Simulation summary

formula, symmetry, system, theory, remark, result
atomic F adsorbate on the Rh(110) slab, -, "F at 1.6 at./nm², strongest binding site", rev-vdW-DF2, -, F height above the topmost atoms of the clean surface 1.67 Å; closest fluorine–rhodium contact distance 2.12 Å; Bader net atomic charge Q(F) -0.61 e
germanium-I, -, "defect pair of S on a lattice site and S on a lattice site (SGe–SGe), at the measured lattice, charge +2, D3d symmetry, local vibrational mode: the highest of 2, shared by the defect's S and S, 2-fold degenerate", RPBE, -, "harmonic vibrational frequency (64-site supercell, single k-point) 307 1/cm"
magnesium monoxide (MgO), Fm3̄m, "Re on the Mg site (ReMg), spin-polarized, total moment 2 μB at charge state +3 and 3 μB at charge state +2", hybrid DFT (HSE06), -, "ΔQ (+3/+2) 1.04 amu^½ Å; max. atomic displacement, +3/+2 0.09 Å"
clean Mo(110), -, "band of the Al-C stretch of CH3 bonded to Al (one mode per cell) at the reacting site after the step AlHMe2 → AlMe2* + H*, 1.1 nm² surface cell", DFT (PBEsol), the product may have lower forms, ⟨d⟩ of the stretching bonds 1.961 Å
wurtzite AlN, P63mc, "Ta on Al's site, charge +1, spin 1/2, about Cs symmetry, nucleus: Al with 4 N at 1.87 to 1.91 Å, 3.03 Å from the atom with the most spin", hybrid DFT (HSE06), "the sign means little, as η is near 1", ²⁷Al CQ 4.66 MHz; electric field gradient asymmetry parameter 0.96
Cl_Si at the coincidence-site-lattice interface between Si-terminated NiSi₂(111) and O-terminated α-quartz SiO₂(0001), -, "solute coverage 1 atom per 0.88 nm², 7:4 coincidence cell, 19.1° rotation, SiO₂ strained 2.4% and 2.4%", DFT (r2SCAN), "this method missed its lab check; an idealized interface, with no sites tried inside the SiO2; the partner has distorted; the conductor would break within itself first; the bare oxygen-rich face may have a lower form", "free-surface minus interface segregation energy per solute atom (Rice-Wang, negative = embrittling), with the solute on the NiSi₂ fracture surface -1.71 eV; areal change in work of separation caused by the solute (negative if embrittling), solute on the NiSi₂ fracture surface -0.31 J/m2"
4H-carborundum, -, "defect pair of a C antisite on the Si site and Cl on the C site (CSi–ClC), 4H polytype, charge +2, spin 1/2, on the hexagonal site of Si and the quasi-cubic site of C, about Cs symmetry, nucleus: Si with 4 C at 1.88 to 1.94 Å, 3.06 Å from the atom with the most spin, mean of 2 alike", hybrid DFT (HSE06), the isotropic part lacks core polarization, weakest principal silicon-29 hyperfine coupling -28.0 MHz; median-magnitude eigenvalue of A(²⁹Si) -29.0 MHz; silicon-29 hyperfine interaction along the principal axis of strongest coupling -34.0 MHz
α-cristobalite SiO2(101) with 4.9 single silanols per nm², -, "band of the bend of OH bonded to Si (the higher in wavenumber of 2 such; one mode per cell) at the reacting site after the step O-SiMe3* + ZnEt2 → O-ZnEt* + SiMe3Et (earlier: SiMe3(NMe2) binds at O-H and loses NMe2 as HNMe2), 1.6 nm² cell", DFT (PBEsol), such values missed their lab check in r2SCAN+rVV10; the product may have lower forms, harmonic frequency ω 979 1/cm
elemental silicon-I, -, "defect pair of Bi on a lattice site and Te on a lattice site (BiSi–TeSi), q = 0, S = 1/2, approximately C_3v symmetry", DD-PBE0 on HSE06 geometries, probably depends on the cell's size, spin population summed over all Bi atoms 0.01 electrons; spin population summed over all Si atoms 0.96 electrons; spin population summed over all Te atoms 0.03 electrons
B at a subsurface interstitial site of Si-terminated MnP-structured RhSi(011), -, "axis order b < a < c, 1.3 nm⁻² of B, most stable site (depth ≤ 2.15 Å)", r2SCAN+rVV10 on rescaled rev-vdW-DF2 geometries, "the same calculation in rev-vdW-DF2 missed its lab check on pure metals; metastable, as a structure with a displaced host atom lies lower", "boron absorption energy (gas reference: BH₃ minus 3/2 H₂, negative for exothermic uptake) -0.01 eV; energy with respect to surface-adsorbed B 0.00 eV"
hydroxylated α-Al₂O₃(0001) surface with 15.3 nm⁻² of bridging OH, -, "reaction O-WF5* + H2O → O-WF4(OH)* + HF (co-reactant's ligand exchange; following O-H* + WF6 → O-WF5* + HF; the grafted W is bonded to one O of the surface), cell area 1.37 nm²", r2SCAN+rVV10, not checked against measurements, reactant adsorption energy (negative if bound) -0.72 eV; reaction energy from separated reactants to separated products at the most favorable site found -0.04 eV
"slab model of the cubic ZrO₂ (111) surface (Fm-3m, free-standing, 5 cation layers)", -, H₂O coverage of 2 per 45 Å² on each side, LDA on r2SCAN+rVV10 geometries, "the same calculation in r2SCAN+rVV10 missed its lab check; the film left that phase as it relaxed, and what it became depends on the search; the bare film was held to its symmetry", total-energy change on adsorption per H₂O added to the pristine slab (negative if stabilizing) -1.577 eV
Mg3CdTe4, P-43m, "Er on Mg's site, an ordered alloy", hybrid DFT (HSE06), "the carriers may be the host's own; spin-orbit coupling matters here, and is left out; the host's gap may be too narrow; this method missed its lab check; 4f levels left out", (+1/-1) CTL above the VBM 2.54 eV; (+1/-1) CTL below the CBM 0.22 eV
a-Ga-Zn-O (cation ratio Ga:Zn = 5:1), -, "Ga atom (bonded to 4 O; 3.36 Å from the defect) at an O vacancy with one H 2.4 Å away (charge -1; as H on metal; the missing O was bonded to 3 Ga; the metals nearest to the vacant site are Ga at 1.5 Å, Ga at 1.7 Å, Ga at 2.1 Å, Ga at 3.1 Å and Zn at 3.4 Å)", DFT (r2SCAN), such values missed their lab check; a learned potential made the glass; metals trap two of the electrons, ⁷¹Ga NMR quadrupolar coupling parameter C_Q 7.4 MHz; quadrupolar asymmetry parameter ηQ 0.09
hexagonal lanthanum(III) oxide, P3̄m1, "interstitial O (Oᵢ), spin state with total moment 0 μB for defect charge +2 and 1 μB for defect charge +1, metastable form of the defect at charge +1", HISS, "one charge is never the lowest (negative U); one vibration describes it poorly; the host also self-traps holes; such barriers missed their lab check, and real ones can be far lower", "classical hole trapping barrier from configuration-coordinate potential energy curves, defect charge +1 before capture 0.45 eV"
titanium(IV) carbide (TiC), Fm3̄m, interstitial Be atom (Beᵢ), DFT (r2SCAN), not checked against measurements, solution energy of Be relative to bulk Be 2.37 eV